Computed values

atomic I adsorbed on Si-terminated IrSi(011) (axes b < a < c) precovered with 5.1 F per nm², slab area 1.57 × 10⁻¹⁴ cm² per cell
functional: RPBE//rev-vdW-DF2
remark: the same calculation in rev-vdW-DF2 missed its lab check on clean surfaces
adsorbate binding energy (negative = attractive): -1.68 eV
E_ads − E_ads(clean surface), positive if weaker: 0.46 eV

CH4 on η2-CuAl(001), Al/Cu termination, axes chosen so that b < c < a
functional: RPBE//rev-vdW-DF2
remark: the same calculation in rev-vdW-DF2 missed its lab check
adsorbate binding energy (negative = attractive): 0.05 eV

SiMe3(NMe2) adsorbed on bare amorphous Al2O3, adsorbed without dissociation, 0.90/nm²
functional: rev-vdW-DF2//r²SCAN+rVV10
remark: not checked against measurements; one small patch, and a learned potential made the glass; at best metastable, as a reacted form is lower in r2SCAN+rVV10
electronic adsorption energy ΔE_ads, exothermic negative: -1.76 eV

C2H4 on clean Al(111), adsorbed without dissociation, 0.91/nm²
functional: r²SCAN+rVV10
remark: this method missed its lab check
electronic adsorption energy ΔE_ads, exothermic negative: -0.44 eV

ClF3 on hydroxylated monoclinic HfO2(001) with 7.6 bridging OH per nm², adsorbed without dissociation, 0.95/nm²
functional: ωB97M-V//r²SCAN+rVV10
remark: not checked against measurements; partly dissociated, with a bond stretched by over 18%; at best metastable, as a reacted form is lower in r2SCAN+rVV10
electronic adsorption energy ΔE_ads, exothermic negative: -0.92 eV

HfCp(NMe2)3 adsorbed on bare β-Si3N4(0001), adsorbed without dissociation, 0.67/nm²
functional: RPBE-D3//r²SCAN+rVV10
remark: not checked against measurements; partly dissociated, with a bond stretched by over 18%; the surface is metastable, as it has a lower form; at best metastable, as a reacted form is lower in r2SCAN+rVV10
electronic adsorption energy ΔE_ads, exothermic negative: -4.98 eV

GaMe3 adsorbed on hydroxylated monoclinic ZrO2(-111), with 2.3 terminal OH, 2.3 bridging OH and 2.3 H2O per nm², adsorbed without dissociation, 0.75/nm²
functional: RPBE-D3//r²SCAN+rVV10
remark: not checked against measurements; a bond of the surface opens
electronic adsorption energy ΔE_ads, exothermic negative: -0.81 eV

ZrCp(NMe2)3 adsorbed on bare NiSi(010), in the setting Pnma, whose b is the shortest axis, adsorbed without dissociation, 0.44/nm²
functional: r²SCAN+rVV10
remark: not checked against measurements; partly dissociated, with a bond stretched by over 18%; the thin slab distorts; the surface is metastable, as it has a lower form
electronic adsorption energy ΔE_ads, exothermic negative: -3.02 eV

SiCl4 adsorbed on the Si-terminated Mo3Si(110) surface pre-covered by 16.3 O nm⁻², slab area 1.35 × 10⁻¹⁴ cm² per cell
functional: optB88-vdW//rev-vdW-DF2
remark: the same calculation in rev-vdW-DF2 missed its lab check on clean surfaces; the surface itself rearranges; the layer rearranges into a lower form than its reference; the search may have missed a lower arrangement of the layer; may include a further rebuilding of the surface
adsorbate binding energy (negative = attractive): -0.58 eV
E_ads − E_ads(clean surface), positive if weaker: -0.04 eV

RuO4 on clean Pt(111), adsorbed without dissociation, 0.94/nm²
functional: rev-vdW-DF2
remark: the same calculation in r2SCAN+rVV10 missed its lab check
electronic adsorption energy ΔE_ads, exothermic negative: -1.84 eV

SiCl4 on δ-Ni2Si(100) in the b < a < c setting, Ni-terminated, precovered with CH2CHCH2 (2.9 nm⁻²), slab area 1.05 × 10⁻¹⁴ cm² per cell
functional: RPBE//rev-vdW-DF2
remark: the same calculation in rev-vdW-DF2 missed its lab check on clean surfaces
adsorbate binding energy (negative = attractive): 0.31 eV

AlH(CH3)Cl adsorbed on the Al-terminated Ni2Al3(10-11) surface
functional: RPBE//rev-vdW-DF2
remark: the same calculation in rev-vdW-DF2 missed its lab check
adsorbate binding energy (negative = attractive): -1.73 eV
formation energy relative to Al(s), CH4(g), HCl(g) and H2(g): -1.72 eV

Al(CH3CH(CH2)CH3)2(dmap) adsorbed on Al/Cu-terminated θ-CuAl2(101), dmap: 1-dimethylamino-2-propoxide
functional: RPBE//rev-vdW-DF2
remark: the same calculation in rev-vdW-DF2 missed its lab check
adsorbate binding energy (negative = attractive): 0.07 eV
formation energy referenced to solid Al and gas-phase CH4, H2O, NH3 and H2: 11.01 eV

Si2Cl6 on GaN(0001) terminated by a 3:1 mix of OH and H2O on the top Ga atoms, adsorbed without dissociation, 0.95/nm²
functional: ωB97M-V//r²SCAN+rVV10
remark: not checked against measurements; partly dissociated, with a bond stretched by over 18%; the slab has an unscreened polarization field; the surface is metastable, as it has a lower form; at best metastable, as a reacted form is lower in r2SCAN+rVV10; a bond of the surface opens
electronic adsorption energy ΔE_ads, exothermic negative: -0.90 eV

(CH3)3CNH2 adsorbed on the Mo(110) surface precovered with 10.7 × 10^14 F atoms/cm², slab area 1.12 × 10⁻¹⁴ cm² per cell
functional: rev-vdW-DF2
remark: this method missed its lab check on clean surfaces; the layer rearranges into a higher form than its reference, and a lower one may exist; the layer has a lower arrangement that the search missed
adsorbate binding energy (negative = attractive): -1.56 eV
E_ads − E_ads(clean surface), positive if weaker: -0.22 eV

CoCp2 adsorbed on α-cristobalite SiO2(101) with 4.9 F per nm², adsorbed without dissociation, 0.61/nm²
functional: HSE06-D3//r²SCAN+rVV10
remark: not checked against measurements
electronic adsorption energy ΔE_ads, exothermic negative: -0.47 eV